Simulation summary

1. BaCa2Ge2 (P21/m): r2SCAN mean Bader charge (Ba) 1.18 e, mean Bader charge (Ca) 1.30 e, mean Bader charge (Ge) -1.89 e
2. MoTe2 (P-6m2): r2SCAN+rVV10 mean Bader charge (Mo) 0.68 e, mean Bader charge (Te) -0.34 e
3. Hf4Pd7Ga6 (Im-3m): r2SCAN mean Bader charge (Hf) 1.73 e, mean Bader charge (Pd) -0.96 e, mean Bader charge (Ga) -0.03 e
4. VFeCoIr (Pmmm): r2SCAN mean Bader charge (V) 1.15 e, mean Bader charge (Fe) 0.26 e, mean Bader charge (Co) -0.13 e, mean Bader charge (Ir) -1.29 e
5. Ti3Co4Cu (R-3m): r2SCAN mean Bader charge (Ti) 1.35 e, mean Bader charge (Co) -0.93 e, mean Bader charge (Cu) -0.34 e
6. Sr3Pd6Sb5 (Pmmn): r2SCAN mean Bader charge (Sr) 1.41 e, mean Bader charge (Pd) -0.56 e, mean Bader charge (Sb) -0.18 e
7. Bi3PS3 (P2_1/m): r2SCAN+rVV10 mean Bader charge (Bi) 1.21 e, mean Bader charge (P) -0.94 e, mean Bader charge (S) -0.89 e
8. Fe2Rh5Ir (I4/mmm): r2SCAN mean Bader charge (Fe) 0.81 e, mean Bader charge (Rh) -0.23 e, mean Bader charge (Ir) -0.49 e
9. Sr3Hg2Sb4 (C2/m): r2SCAN+rVV10 mean Bader charge (Sr) 1.41 e, mean Bader charge (Hg) -0.38 e, mean Bader charge (Sb) -0.87 e
10. LaNb4O6 (P4/mmm): r2SCAN mean Bader charge (La) 2.16 e, mean Bader charge (Nb) 1.46 e, mean Bader charge (O) -1.34 e
11. CaY2Au2 (P4/mbm): r2SCAN mean Bader charge (Ca) 1.20 e, mean Bader charge (Y) 1.60 e, mean Bader charge (Au) -2.20 e
12. Sc2Rh3In2 (R-3m): r2SCAN mean Bader charge (Sc) 1.57 e, mean Bader charge (Rh) -1.24 e, mean Bader charge (In) 0.30 e
13. Li2CoSnO4 (C2): r2SCAN+U mean Bader charge (Li) 0.90 e, mean Bader charge (Co) 1.35 e, mean Bader charge (Sn) 2.54 e, mean Bader charge (O) -1.42 e
14. Ba3Sr3Ag2Au (P-62m): r2SCAN mean Bader charge (Ba) 0.93 e, mean Bader charge (Sr) 1.05 e, mean Bader charge (Ag) -1.72 e, mean Bader charge (Au) -2.50 e
15. RaAg2SiS4 (I222): r2SCAN mean Bader charge (Ag) 0.38 e, mean Bader charge (Ra) 1.57 e, mean Bader charge (Si) 2.68 e, mean Bader charge (S) -1.26 e
16. BaHgGa2Br8 (R-3): r2SCAN+rVV10 mean Bader charge (Ba) 1.61 e, mean Bader charge (Hg) 0.00 e, mean Bader charge (Ga) 1.42 e, mean Bader charge (Br) -0.56 e
17. TaRu6Ga5 (Cmmm): r2SCAN mean Bader charge (Ta) 1.47 e, mean Bader charge (Ru) -0.66 e, mean Bader charge (Ga) 0.50 e
18. Ca2Au8Sn (C2/m): r2SCAN mean Bader charge (Ca) 1.45 e, mean Bader charge (Au) -0.40 e, mean Bader charge (Sn) 0.31 e
19. HfZr (P-6m2): r2SCAN mean Bader charge (Hf) -0.24 e, mean Bader charge (Zr) 0.28 e
20. CsKMgH4 (Cmcm): r2SCAN mean Bader charge (Cs) 0.74 e, mean Bader charge (K) 0.81 e, mean Bader charge (Mg) 1.65 e, mean Bader charge (H) -0.80 e
21. Ca3AsP (C2/c): r2SCAN+rVV10 mean Bader charge (Ca) 1.41 e, mean Bader charge (As) -2.09 e, mean Bader charge (P) -2.13 e
22. Mg5InBi4 (C2/m): r2SCAN+rVV10 mean Bader charge (Mg) 1.49 e, mean Bader charge (In) 0.40 e, mean Bader charge (Bi) -1.96 e
23. Sr3YPd8 (R3m): r2SCAN mean Bader charge (Sr) 1.31 e, mean Bader charge (Y) 1.72 e, mean Bader charge (Pd) -0.71 e
24. Nb4V3Mo4 (C2/m): r2SCAN mean Bader charge (Nb) 0.26 e, mean Bader charge (V) 0.50 e, mean Bader charge (Mo) -0.64 e
25. Fr2MnTe2S6 (P-3c1): r2SCAN+rVV10 mean Bader charge (Fr) 0.83 e, mean Bader charge (Mn) 1.30 e, mean Bader charge (Te) 1.12 e, mean Bader charge (S) -0.87 e
26. Rb3CeF6 (Fm-3m): r2SCAN+U mean Bader charge (Rb) 0.92 e, mean Bader charge (Ce) 2.27 e, mean Bader charge (F) -0.84 e
27. RbNa2PSe4 (P-42_1c): r2SCAN+rVV10 mean Bader charge (Rb) 0.78 e, mean Bader charge (Na) 0.86 e, mean Bader charge (P) 0.56 e, mean Bader charge (Se) -0.76 e
28. La2Al3Ge (R-3m): r2SCAN mean Bader charge (La) 1.13 e, mean Bader charge (Al) -0.25 e, mean Bader charge (Ge) -1.51 e
29. La4Zn3Sb8 (I-42m): r2SCAN+rVV10 mean Bader charge (La) 1.50 e, mean Bader charge (Zn) 0.18 e, mean Bader charge (Sb) -0.81 e
30. K2ZnSnF6 (R-3): r2SCAN mean Bader charge (K) 0.90 e, mean Bader charge (Zn) 1.50 e, mean Bader charge (Sn) 1.65 e, mean Bader charge (F) -0.82 e
31. Zr2GaAl3 (R-3m): r2SCAN mean Bader charge (Zr) 0.95 e, mean Bader charge (Ga) -1.74 e, mean Bader charge (Al) -0.05 e
32. Yb2Cu3(TeO3)4Cl4 (P-1): r2SCAN+U+rVV10 mean Bader charge (Yb) 2.24 e, mean Bader charge (Cu) 1.18 e, mean Bader charge (Te) 2.36 e, mean Bader charge (Cl) -0.62 e, mean Bader charge (O) -1.25 e